PET-OMat-S (machine-learned potential) run on Zn₄Cu₂Mg (space group I4/mmm) finished: volume = 14.8 Å³/atom
r2SCAN run on YPt2Cu (space group P4/mmm), Fe substituting for Pt, 1 in 16 finished: substitution energy = 2.41 eV